Task: estimate the LAK on r2SCAN geometries result for a hydroxyl's O at interstitial H (charge -1; with two electrons trapped on metals) in non-crystalline In-Ga oxide of metal composition In:Ga = 1:1 (remark: such values missed their lab check; a learned potential made the glass; some sites may ionize in a larger cell; some sites aren't minima in HSE06; most sites include a lasting rearrangement of the glass; most sites are probably less stable than at charge +1).
Answer: ¹⁷O NMR quadrupolar coupling magnitude abs(C_Q), averaged over 16 sites 5.33 MHz, minimum magnitude of the ¹⁷O quadrupolar coupling constant C_Q over 16 sites 3.64 MHz, maximum magnitude of the ¹⁷O quadrupolar coupling constant C_Q over 16 sites 7.11 MHz, ¹⁷O C_Q magnitude std. dev. (1σ, 16 sites) 0.86 MHz, mean absolute ¹⁷O NQCC (C_Q) for the 3 sites with a first coordination shell of 2 In and 1 Ga 4.71 MHz and size of the quadrupole coupling C_Q of ¹⁷O (mean over the 4 sites where it's bonded to 3 In) 5.81 MHz